DFT results

| Formula | Space group | Case | Theory | Remark | Surface energy [J/m²] | measured |
|---|---|---|---|---|---|---|
| In₃GaTe₂Se₂(1 0 0) | #5 | film 12.2 angstroms in thickness | PET-MAD-S 1.6 (machine-learned potential) | doubtful: the cells may differ in a second way, such as a distortion that only some of them made, so their differences needn't come from the stated change | 0.1 | - |
| InPb₄Te₅(1 0 0) | #139 | film 9.0 angstroms in thickness | AM05 | doubtful: it includes the strain energy of another functional's geometry | 0.3 | - |
| Mn2Sb | P4/nmm | (100) surface, 9.7 Å film | r²SCAN | not the ground state; doubtful: it includes the strain energy of another functional's geometry | 1.3 | - |
| monoclinic HfO2 | P21/c | (010) surface, 7.8 Å film | PBEsol | - | 2.7 | - |
| CdZn₃O₄(0 1 0) | #8 | film 5.0 angstroms in thickness | MACE-MPA-0 (machine-learned potential) | - | 0.8 | - |
| LiBeAs(1 0 0) | #129 | film 9.4 angstroms in thickness | LDA | doubtful: it includes the strain energy of another functional's geometry | 0.8 | - |
| bismuth-I(0001) | - | film 7.7 angstroms in thickness | LDA | - | 0.3 | Bi (phase not stated): mean surface energy = 0.521 J/m² (512 K, in vacuum or argon) |
| theta-Al₂Cu(1 0 1) | #140 | film 3.7 angstroms in thickness | MACE-MPA-0 (machine-learned potential) | - | 1.0 | - |
| rock salt hafnium nitride(0 0 1) | - | film 4.5 angstroms in thickness | PBEsol | doubtful: it includes the strain energy of another functional's geometry | 1.8 | - |
| GaAlNAs(112̄0) | #156 | film 5.3 angstroms in thickness | PET-OMat-S (machine-learned potential) | - | 0.4 | - |
| WGeSi(0 1 0) | #63 | film 12.1 angstroms in thickness | PET-MAD-S 1.6 (machine-learned potential) | - | 1.6 | - |
| Ta₂WMoSi₈(0 1 0) | #35 | film 8.0 angstroms in thickness | r²SCAN | - | 2.2 | - |
| MgFe₂O₃(0 0 1) | #139 | film 6.4 angstroms in thickness | LDA | doubtful: it includes the strain energy of another functional's geometry | 1.5 | - |
| LaNbO4 | I41/a | (001) surface, 5.7 Å film | PBE | doubtful: it includes the strain energy of another functional's geometry | 0.6 | - |
| HfZrTiN₃(0 1 0) | #44 | film 4.4 angstroms in thickness | PET-MAD-S 1.6 (machine-learned potential) | - | 1.5 | - |
| scandium oxide(101̄1) | #167 | film 8.8 angstroms in thickness | MACE-MPA-0 (machine-learned potential) | - | 1.7 | - |